Computed values

crystal	symmetry	case	theory	remark	result
reaction of MoI4 with CH3OH to form Mo(CH3O)I3 and HI in the gas phase	-	-	r2SCAN-D4//ωB97X-D3(BJ)	the same calculation in ωB97M-V missed its lab check on activation energies	Δ‡H at 298 K (triplet PES, referenced to separated reactants) 24.2 kJ mol⁻¹
TiAlN2	I41/amd, tetragonal	Bi diffusing by the vacancy mechanism, ordered-alloy cell, substitutional defect at N as a complex with a N monovacancy	r2SCAN	this method missed its lab check; diffusion in real samples may be far faster	activation energy for diffusion including the vacancy formation energy relative to N2 6.51 eV
B at the coincidence interface of Ru(0001) with N-terminated wurtzite AlN(000-1)	-	most stable site, one solute atom per 0.76 nm², matched at 4:3 surface cells, rotated by 30°, AlN strained by 0.5% and 0.5%	r2SCAN	an idealized interface, with no sites tried inside the AlN	distance between the boron solute and its closest nitrogen neighbor 1.43 Å; atoms-in-molecules (AIM) charge of the B solute atom 0.82 e; site volume of the B solute from Voronoi tessellation 9.2 Å³
the aqueous cleavage of the Sn-O bond of Sn(OH)2F-OSn(OH)3 (a cluster model of SnO2) by H3PO4	-	3 further explicit waters, etchant at 1 mol/L, a path on which the metal first binds the new group	LC-ωPBE-D3(BJ)/SMD//B3LYP-D4	this method missed its lab check; includes the metal's uptake of water; the metal may hold too few waters; forms with a further bridge, which can be much lower, were left out	ΔG(separated reactants → reactant complex) at 25 °C -96.1 kJ mol⁻¹; activation free energy ΔG‡ from the isolated reactants to TS1 at 25 °C (H transfer with formation of the Sn-O bond) -87.2 kJ mol⁻¹; ΔG(separated reactants → intermediate) at 25 °C, with the bond still intact and a new ligand other than water on the metal -136.5 kJ mol⁻¹; free energy of the product complex with respect to the isolated reactants at 25 °C -104.3 kJ mol⁻¹
CoCl2(10-14) with a single extra CoCl2 formula unit	-	reaction Co(Me2amd)* + Cl* → CoCl(Me2amd)(g) (Me2amd = N,N'-dimethylacetamidinate) at the added Co atom (originally bonded to 4 Cl), surface area of 1.49 nm² per cell	HSE06-D3(BJ)//r2SCAN+rVV10	not checked against measurements; another spin state is close in energy	ΔE_des of the etch product 1.84 eV
A-type La2O3	-	C on the La site, net magnetization 1 μB (q = -2), 2 μB (q = -3), metastable geometry for q = -2	HISS	one charge is never the lowest (negative U); the same atoms are lower as another defect; other motions may carry the capture; the carrier changes its orbital on the way; one vibration describes it poorly; such barriers missed their lab check, and real ones can be far lower	nonradiative electron capture barrier in the Marcus approximation, charge state -2 before capture 0.04 eV
interstitial O near the interface of SiO2 on Si0.5Ge0.5(001) strained to Si	-	2.4 Å into the amorphous SiO2 from interface 1, bonded to 2 Si at charge 0, bonded to 2 Si at charge -2	HISS	one site in one model; includes a wider rearrangement of the stack; the defect moves or rebonds away from this site; not converged with the cell's size; its depth differs with its charge; the same calculation in HSE06 missed its lab check	spacing of the (q/q−1) and (q+1/q) charge transition levels, U_eff = ε(q/q−1) − ε(q+1/q), at q = -1 -1.08 eV
amorphous indium gallium zinc oxide with an atomic ratio of In:Ga:Zn = 1:4:1	-	O atom (bonded to 1 In, 1 Ga and 1 Zn at 1.81 to 2.12 Å), melt-quench model no. 6, without defects	HSE06 on r2SCAN geometries	such values missed their lab check; a learned potential made the glass	¹⁷O quadrupole coupling constant (C_Q) 5.52 MHz
Ge on Ti's site in amorphous TiB2	-	mean over sites	RPBE on r2SCAN geometries	not checked against measurements; a learned potential made the glass; some hops end in hardly any well; other atoms move most in some hops; some hops differ from the host atom's; sites were chosen for an easy hop of the host's atom	difference in vacancy-mediated diffusion activation energy from Ti self-diffusion, taken as barrier difference less vacancy binding energy -0.93 eV
wurtzite ZnO	-	diffusion of interstitial Pd, path: the lowest for long-range travel, charge 0	HSE06	not checked against measurements	migration barrier E_m 0.88 eV
NH2/NH-terminated β-Si3N4(10-10) (4.5 NH2/nm², 4.5 NH/nm²)	-	etch step (*N)SiF3 + HF(g) → *NH + SiF4(g) (HF breaking the last Si-N back bond, with a neighbouring group of the surface as the proton's relay; once the site has reacted with 2 HF; the site also has a dative bond to *NH2), simulation cell of 1.32 nm²	transition-state theory on RPBE//r2SCAN+rVV10	r2SCAN+rVV10 missed its lab check on barriers; this method's largest rise lies between other states	log10 reaction rate (s⁻¹ per free site, from gas, 1 Torr, 250 °C) 0.2; log10 reaction rate (s⁻¹ per free site, from gas, 1 Torr, 600 °C) 2.4; base-10 logarithm of the first-order rate constant in s⁻¹ for reaction of the adsorbed reactant at 25 °C -0.1; base-10 logarithm of the first-order rate constant in s⁻¹ for reaction of the adsorbed reactant at 250 °C 6.7; base-10 logarithm of the first-order rate constant in s⁻¹ for reaction of the adsorbed reactant at 600 °C 10.3
C	Fd-3m	interstitial Si, neutral, 2 unpaired electrons	PBEsol (partly with r2SCAN force constants) + T-matrix	not checked against measurements; leaves out scattering by the defect's spin or reorientation; from a small supercell, whose images affect the defect strongly	first (lowest) phonon-scattering resonance frequency, from phase shifts, whether sharp or broad 7.5 THz